Computed values

WC in P-6m2, W-site Zr; DFT-r2SCAN; q_Bader(Zr) 1.82 e; μ(Zr) 0 μ_B; relaxation volume 4.9 Å3; closest Zr-C contact 2.28 Å; closest Zr-W contact 2.85 Å
low quartz (SiO2), Hf–Cu defect pair (Hf_{Si}–Cu_{i}), most stable configuration of each charge state; DFT-HSE06 (remark: not checked against measurements); defect relaxation volume in charge state +1 at EF = E_VBM 27.8 Å3; relaxation volume at charge +1, Fermi level at the bottom of the conduction band 44.7 Å3; biaxial strain coefficient of the formation energy ((001) plane, tensile strain positive) in charge state +1, Fermi energy at the valence-band maximum -115 meV/%; minimum ∂E_form/∂ε over orientations, uniaxial tension along [100] with lateral relaxation, charge state +1, Fermi level at Ev -85 meV/%; maximum strain derivative of the defect formation energy over orientations, uniaxial tension along [100], charge state +1, Fermi level at the VBM 2 meV/%
diamond cubic Si in Fd-3m, C on Si's site next to In on Si's site, charge 0, spin 1/2, about Cs symmetry, nucleus: Si with 3 Si at 2.32 to 2.34 Å and 1 In at 2.61 Å, with the most spin, mean of 2 alike; DFT-HSE06 (remark: the cell is far too small for this state; the isotropic part lacks core polarization); ²⁹Si A-tensor principal component of least magnitude -3.51 MHz; ²⁹Si principal hyperfine coupling constant (intermediate in magnitude) -4.29 MHz; largest-magnitude principal value of the ²⁹Si hyperfine tensor -41.4 MHz
monoclinic HfO2 in P21/c, Ta on Hf's site next to Zr on Hf's site, charge -1, spin 1, about C1 symmetry, nucleus: Ta with 7 O at 2.10 to 2.26 Å, part of the defect and with the most spin; DD-PBE0 on HSE06 geometries; net unpaired spin inside the atomic Voronoi polyhedron 1.222 electrons
a-GaZnO (Ga:Zn = 1:1), O atom (bonded to 3 Ga; 2.80 Å from the defect) at an O vacancy holding one H (charge +1; as H on metal; the missing O was bonded to 1 Ga and 3 Zn; nearest metals Ga at 1.9 Å, Zn at 2.1 Å, Zn at 2.7 Å, Ga at 2.8 Å and Zn at 3.1 Å); HSE06 on r2SCAN geometries (remark: such values missed their lab check; a learned potential made the glass); ¹⁷O quadrupole coupling constant (C_Q) 6.11 MHz
(-111) face of β-ZrF4, ligand transfer F* + SiBr4 → Br* + SiFBr3, which hands Br to a top Zr atom (originally bonded to 6 F), 1.80 nm² surface cell; r2SCAN+rVV10 (remark: not checked against measurements); ΔE_ads before reaction (negative if bound) -0.51 eV; overall reaction energy, separated reactants to separated products -0.28 eV; energy change from the separated reactants to the products as adsorbed, desorption not included -0.84 eV; energy change on desorption of the gaseous product 0.55 eV
Si-Si cleavage by HF2⁻(aq) in SiGeSn modeled as the Si(SiH3)(SnH3)(OH)-SiH3 cluster, 3 added explicit waters, c(etchant) = 1 mol/L, along the associative path; LC-ωPBE-D3(BJ)/SMD//B3LYP-D4 (remark: this method missed its lab check; no saddle was found, so a constrained structure stands in for it); Gibbs energy change from the separated reactants to transition state 2 (Si–Si bond scission) at 25 °C 91.0 kJ/mol
Ge-I, Al-vacancy complex (Al_{Ge}–V_{Ge}), most stable configuration of each charge state; DFT-HSE06; formation energy change ΔE_form at the VBM for defect charge -3 and a -1.5% hydrostatic change in cell volume -184 meV; formation energy change ΔE_form at the VBM for defect charge -3 and a +1.5% hydrostatic change in cell volume 164 meV; strain-induced change in formation energy of the defect in charge state -3 with the Fermi level at the valence band maximum, most favourable orientation, (001) biaxial strain of -2% -668 meV; strain-induced change in formation energy of the defect in charge state -3 with the Fermi level at the valence band maximum, most favourable orientation, (001) biaxial strain of +2% -289 meV; ΔE_form (-1% strain, uniaxial stress ∥ [110], q = -3, EF at VBM, most stable orientation) -364 meV; ΔE_form (+1% strain, uniaxial stress ∥ [110], q = -3, EF at VBM, most stable orientation) -138 meV
a-InGaO (In:Ga = 1:2), O atom (neighbours Ga at 1.80 Å (which has 4 O), Ga at 1.86 Å (5 O), In at 2.33 Å (6 O); 2.6 Å from the defect) at an O vacancy (charge 0; the missing O was bonded to 3 Ga; nearest metals Ga at 1.6 Å, Ga at 2.0 Å, Ga at 2.1 Å, In at 3.3 Å and Ga at 3.4 Å); LAK on r2SCAN geometries (remark: such values missed their lab check; a learned potential made the glass; includes a lasting rearrangement of the glass); ¹⁷O quadrupole coupling constant (C_Q) -6.53 MHz; asymmetry parameter η of the electric field gradient tensor 0.59
initially bare Si-Co-Si-trilayer-terminated CoSi2(111) after adsorption of 0.9 O per nm², 1.10 nm² surface cell; r2SCAN+rVV10 (remark: from a provisional projection); mean ICOHP of the intact Si–Co back bonds before modification, for surface Si bonded to 1 O of the added atoms -2.43 eV; mean ICOHP of the intact Si–Co back bonds after modification, for surface Si bonded to 1 added O -2.08 eV
the aqueous cleavage of the Si-O bond of SiF3-OSiF3 (a cluster model of SiO2) by HF2⁻, 3 further explicit waters, etchant at 1 mol/L, associative path; LC-ωPBE-D3(BJ)/SMD//B3LYP-D4 (remark: this method missed its lab check; rough, as its top isn't a saddle); overall free-energy barrier ΔG‡ (25 °C, largest climb from the reactants or any earlier minimum) 29.6 kJ/mol; log10 of the pseudo-first-order Eyring rate constant per bond in s⁻¹ at 25 °C and 1 mol/L etchant 7.6
cleavage of hydrogen from surface-bound CH3CH2C, with CH3CHC and H both staying adsorbed, on Ni2Al3(10-11) terminated by aluminum; RPBE//rev-vdW-DF2 (remark: not checked against measurements); reaction energy with each species adsorbed separately 0.35 eV
amorphous 5:1:3 indium-gallium-zinc oxide, In atom (bonded to 5 O and 1 H; to 5 O without the defect; 2.00 Å from the defect) at interstitial H (charge -1; as H on metal; nearest metals In at 1.8 Å, In at 2.0 Å, Zn at 2.5 Å, Zn at 2.7 Å and In at 2.9 Å); DFT-r2SCAN (remark: not checked against measurements; a learned potential made the glass; usually not the lowest form at this charge; without the cell's charged background, about 0.2 eV higher per unit of positive charge; with the core hole its sign may differ); In 1s binding energy shift without final-state effects, relative to the In average in the defect-free film 0.10 eV; In 1s binding energy shift without final-state effects, relative to the same atom in the absence of the defect -0.15 eV
1L-GaS on polar 1L-Ga2Te3 (α-In2Se3 type), cells: 2×2 on √3×√3, twist: 30°, polar layer: strained to match, dipole away from GaS, sixfold side at the interface; HSE06 on r2SCAN+rVV10 geometries (remark: not checked against measurements); energy of the GaS conduction band minimum minus that of the polar layer 1.253 eV; conduction-band minimum (CBM) energy of GaS, with the vacuum level below the polar layer set to zero -2.712 eV
amorphous 4:1:1 indium-gallium-zinc oxide, In atom (bonded to 6 O at 2.12 to 2.31 Å), sample 6, generated by quenching, no defect introduced; DFT-r2SCAN (remark: such values missed their lab check, which had only other elements; a learned potential made the glass); ¹¹⁵In quadrupolar coupling constant C_Q 141 MHz; asymmetry parameter η of the electric field gradient tensor 0.51
single Pt adatom at an A step (with a square microfacet) of Co(0001); RPBE; shortest distance to an Co atom at the bottom of the step 2.53 Å; qB at the foot of the step -0.58 e; magnitude of the Hirshfeld spin moment at the step's foot 0.52 μ_B
monoclinic ZrO2, Ge–Y defect pair (Ge_{Zr}–Y_{Zr}), charge 0, spin 1/2, about C1 symmetry, nucleus: Ge with 6 O at 1.86 to 2.02 Å, part of the defect, 2.87 Å from the atom with the most spin; DFT-HSE06 (remark: a lower, rearranged state exists); ⁷³Ge NQCC (eQV_zz/h) -4.38 MHz; ηQ 0.81; net unpaired spin inside the atomic Voronoi polyhedron -0.005 electrons; s contribution to the site's PAW-sphere spin magnetisation -0.002 electrons; spin-up minus spin-down p occupation in the atom's PAW sphere -0.004 electrons; d-projected spin magnetization within the atom's PAW sphere -0.001 electrons
amorphous In-Ga oxide (In:Ga = 2:1), O atom (bonded to 2 In and 1 Ga; 2.97 Å from the defect) at an O vacancy holding two H (charge +2; as one H on metal and a hydroxyl; the missing O was bonded to 2 In and 1 Ga; nearest metals Ga at 1.9 Å, In at 2.2 Å, In at 2.2 Å, In at 3.4 Å and In at 3.7 Å); HSE06 on r2SCAN geometries (remark: such values missed their lab check; a learned potential made the glass); ¹⁷O quadrupole coupling constant (C_Q) -6.55 MHz
Ru interstitial in a-SiBCN with 8% H, charge state q = +1, electron chemical potential at midgap, average over the cells' most stable sites; HSE06 on r2SCAN geometries (remark: not checked against measurements; the glass is a bond-switching model; the guest binds to a flaw of the glass in some cells; the glass settled further in some cells; charge or spin leaves the guest in some cells); formation energy with μ_Ru set to the energy of an isolated Ru atom -3.99 eV
β-Si3N4(0001) with 6.0 × 10¹⁴ NH2/cm² and 6.0 × 10¹⁴ NH/cm², etch step (*N)2(*NH)SiCl + HF(g) → (*N)2(*NH)SiF + HCl(g) (HF replacing Cl), 1.50 nm² surface cell; HSE06-D3(BJ)//r2SCAN+rVV10 with a ωB97M-V cluster correction (remark: r2SCAN+rVV10 missed its lab check on barriers); Ea (from the adsorbed state) 1.90 eV
polar o-ZrO2 co-doped on the cation sublattice with La (3.12%) and V (3.12%), cell and ions relaxed to zero stress, single Zr30LaVO64 SQS cell, single-domain state, 1 along the long axis, 3 along P measured from the fluorite phase; DFT-HSE06 (remark: not checked against measurements); stiffness tensor element c11 271 GPa; stiffness tensor element c22 378 GPa; stiffness tensor element c33 373 GPa; stiffness tensor element c23 128 GPa; stiffness tensor element c13 80 GPa; stiffness tensor element c12 108 GPa
ZrO2:(La,Cl) in the polar Pca2₁ phase, 6.25% cation-site La and 3.12% anion-site Cl, fully relaxed, single Zr30La2O62Cl2 SQS; DFT-PBEsol (remark: not checked against measurements); ⟨ε∞⟩ 5.54
alpha-Al2O3 in R-3c, Ir interstitial defect, most stable configuration of each charge state; DFT-r2SCAN (remark: not checked against measurements); defect relaxation volume in charge state +1 at EF = E_VBM 20.7 Å3; relaxation volume at charge +1, Fermi level at the bottom of the conduction band 28.7 Å3; biaxial strain coefficient of the formation energy ((001) plane, tensile strain positive) in charge state +1, Fermi energy at the valence-band maximum -367 meV/%; minimum ∂E_form/∂ε over orientations, uniaxial tension along [100] with lateral relaxation, charge state +1, Fermi level at Ev -169 meV/%; maximum strain derivative of the defect formation energy over orientations, uniaxial tension along [100], charge state +1, Fermi level at the VBM -107 meV/%
a free-standing (001) film of 6 cation layers cut from antipolar orthorhombic (Pbca) HfO2, indexed on a 10.0 × 5.2 × 5.0 Å cell, bare, doped with 1 La for Hf and 1 interstitial H per 52 Å² cell, dopants in the second cation layer; r2SCAN+rVV10 (remark: not checked against measurements; includes a move of the H to the surface); mean bond-vector displacement upon doping in cation plane 1 from the face nearest the dopants 0.35 Å; mean bond-vector displacement upon doping in cation plane 2 from the face nearest the dopants 0.21 Å; mean bond-vector displacement upon doping in cation plane 3 from the face nearest the dopants 0.04 Å; mean bond-vector displacement upon doping in cation plane 4 from the face nearest the dopants 0.01 Å; mean bond-vector displacement upon doping in cation plane 5 from the face nearest the dopants 0.00 Å; mean bond-vector displacement upon doping in cation plane 6 from the face nearest the dopants 0.00 Å
Si3H8* → SiH3SiHSiH3* + H* over Si-terminated TaSi2(10-12) in the presence of 7.9 CH3 per nm², surface cell area 1.53 nm²; RPBE//rev-vdW-DF2 (remark: the surface itself rearranges; the layer rearranges into a lower form than its reference; an adsorbed state may be short-lived; it may split as it lands; the layer has a lower arrangement that the search missed; the saddle has no imaginary mode on a rigid slab; counts from the reactant's rearranged layer; the top may be too high, as its layer is in a higher form than the reactant's; the saddle is mainly another motion than the bond's breaking; further bonds break past the saddle; the reactant is unbound in this method, so this means little); energy barrier for the surface reaction from the adsorbed initial state 3.01 eV
Si3N4/Al0.25Ga0.75N (polar faces), N atom (bonded to 4 Ga at 1.93 to 1.97 Å; 2.3 Å from the defect's centre; 3.8 Å into the Al0.25Ga0.75N from the interface at the metal face (0001) of Al0.25Ga0.75N) at interstitial H (charge -1; 5.1 Å into the Al0.25Ga0.75N from the interface at the metal face (0001) of Al0.25Ga0.75N) in a stack; PBEsol ΔSCF on HSE06 geometries (remark: atoms' shifts narrowly missed their lab check; one small model of the interface); N 1s BE shift vs. the same atom without the defect -0.53 eV; initial-state N 1s binding energy shift relative to the same atom in the defect-free structure -0.49 eV; screening part of the defect-induced N 1s core-level shift (same atom, with vs. without the defect) -0.04 eV
amorphous 1:1:2 indium-gallium-zinc oxide, O atom (bonded to 4 Zn; 3.82 Å from the defect) at an O vacancy (charge 0; the missing O was bonded to 2 Ga and 1 Zn; nearest metals Zn at 1.5 Å, Ga at 1.8 Å, Ga at 2.1 Å, Zn at 3.1 Å and Zn at 3.3 Å); DFT-r2SCAN (remark: not checked against measurements; a learned potential made the glass; includes a lasting rearrangement of the glass; with the core hole its sign may differ); O 1s binding energy shift without final-state effects, relative to the O average in the defect-free film -0.29 eV; O 1s binding energy shift without final-state effects, relative to the same atom in the absence of the defect -0.01 eV
reaction Mo(PhEt)2* + O* → Mo(cyclo[C(CHCH3)CHCHCHCHCH])(PhEt)* + OH* on Mo(321) precovered with 7.8 O per nm², 1.67 nm² cell, PhEt: ethylbenzene; optB88-vdW//rev-vdW-DF2 (remark: the same calculation in rev-vdW-DF2 missed its lab check on clean surfaces' barriers; the barrier may be far too high, as the path may not begin at the reactant's lowest pose; the clean surface was searched harder than the layer; only an estimate, as no saddle converged; it binds differently on the clean surface; the clean surface's cell may differ in width); ΔEa,app (covered − clean), with gas-phase reference states 3.92 eV
perovskite SrHfO3 with 2 Nd for Sr and 1 Sr vacancy in 8 formula units, lowest arrangement found, stress-free, space group Pm, pseudocubic axes a ≤ b ≤ c, single domain at 0 K and fixed strain; DFT-PBEsol (remark: not checked against measurements); differential permittivity along a averaged over fields from −1 to +1 MV/cm 28.1; induced polarization along the a axis at 1 MV/cm for the stiffer field polarity 2.38 μC/cm²; stored energy density at 1 MV/cm along a (stiffer field polarity) 1.18 J/cm³; induced polarization P_ind (1 MV/cm, E ∥ a, softer sense) 2.41 μC/cm²; capacitive energy density at an a-axis electric field of 1 MV/cm with the softer polarity 1.20 J/cm³
amorphous In-Ga-Zn oxide (In:Ga:Zn = 5:1:6), O atom (bonded to 1 In, 1 Ga and 1 Zn; 3.69 Å from the defect) at interstitial H (charge -1; as H on metal; nearest metals Zn at 1.6 Å, Zn at 1.7 Å, In at 3.1 Å, In at 3.4 Å and Zn at 3.4 Å); LAK on r2SCAN geometries (remark: such values missed their lab check; a learned potential made the glass; usually not the lowest form at this charge; includes a lasting rearrangement of the glass); ¹⁷O quadrupole coupling constant (C_Q) 3.91 MHz
amorphous InGaZnO4 (cooled at 3 K/ps), O atom (bonded to 2 In, 1 Ga and 1 Zn at 1.92 to 2.52 Å), defect-free, quenched sample 6; HSE06 on r2SCAN geometries (remark: such values missed their lab check; a learned potential made the glass); ¹⁷O quadrupole coupling constant (C_Q) -2.44 MHz
W2C in P-31m, N bound to the W vacancy; RPBE on rescaled r2SCAN geometries (remark: not checked against measurements; the lowest interstitial has a host atom off its site, which may take a high barrier to reach; in the undisturbed crystal it would dissolve less, bind to vacancies more strongly and perhaps move faster); log₁₀(N_vac/N_host) for a trapped N fraction of 0.5 at T = 100 °C -13.5; log₁₀(N_vac/N_host) for a trapped N fraction of 0.5 at T = 400 °C -7.5; log₁₀(N_vac/N_host) for a trapped N fraction of 0.5 at T = 800 °C -4.7